DFT results

optB88-vdW//rev-vdW-DF2 run on surface reaction CH3CC(O)CHC_ads → CH3C_ads + CCHCO_ads over Ru(0001) (remark: the same calculation in rev-vdW-DF2 missed its lab check) finished: activation barrier from the adsorbed reactant = 0.38 eV
r2SCAN on r2SCAN+rVV10 geometries run on Si(100)-(2×1), with one OH and one H on each dimer, and every OH on the same side of the row, surface Si atom (bonded to O and 2 Si, and to C of the adsorbate; 1.4 Å below the adsorbate-free surface's top heavy atom) beside reacted CO (inserted into a surface Si-Si bond), coverage 0.85 per nm² (remark: other products may be lower) finished: Bader charge of Si (ground state) = 1.35 e, Bader charge of Si (with the core hole, counting its charge) = 0.35 e
r2SCAN+rVV10 run on AlCl3 adsorbed on fluorinated MgO(111), with 13.1 bridging F per nm², coverage 1.09 per nm², intact (remark: not checked against measurements; counts from the monomer, though the vapour can be largely dimers) finished: adsorption energy (negative if bound) = -0.62 eV
rev-vdW-DF2//r2SCAN+rVV10 run on CH4 adsorbate on non-crystalline SiO2 with an areal density of 4.1 Si-CH3 groups per nm², adsorbed without dissociation, 0.69/nm² (remark: not checked against measurements; one small patch, and a learned potential made the glass) finished: adsorption energy (negative if bound) = -0.21 eV
ωB97M-V//ωB97X-D3(BJ) run on the gas-phase dissociation Ir(NH2) → Ir + NH2 (remark: not checked against measurements) finished: bond dissociation energy at 0 K = 3.11 eV
PBEsol ΔSCF on r2SCAN+rVV10 geometries run on hydroxylated (-111) surface of monoclinic HfO2 with 2.3 terminal and 2.3 bridging OH groups per nm², C atom (in C12H15HfO; bonded to 3 H and C; one of 2 alike) of the adsorbed product of the step O-Hf(MeCp)2(OMe)* + H2O → O-Hf(MeCp)2(OH)* + MeOH (earlier: Hf(MeCp)2Me(OMe) binds at O-H and loses Me as CH4), surface coverage 0.76 nm⁻² (remark: not checked against measurements; the product may have lower forms) finished: core-level C 1s binding-energy shift (relative to C bonded to 3 H and C in gaseous Hf(MeCp)2Me(OMe)) = -0.18 eV
HSE run on amorphous oxide of indium and zinc, metal atomic ratio 2:1 (remark: a learned potential made the glass) finished: share of the highest filled state on In = 3 %, share of the highest filled state on Zn = 12 %, share of the highest filled state on O = 85 %
harmonic transition-state theory on optB88-vdW//rev-vdW-DF2 run on the reaction N2H4* → NH2NH* + H* on Mo(110) precovered with 8.9 Cl per nm², 1.12 nm² cell (remark: the same calculation in rev-vdW-DF2 missed its lab check on clean surfaces' barriers; the layer rearranges into a higher form than its reference, and a lower one may exist; the barrier may be too high, as the path starts above the reactants' lowest state) finished: log10 of the forward rate constant in s⁻¹ (200 °C) = 2.7, log10 of the forward rate constant in s⁻¹ (300 °C) = 4.5, log10 of the forward rate constant in s⁻¹ (400 °C) = 5.9, log10 of the backward rate constant in s⁻¹ (300 °C, per site at unit coverages) = 0.1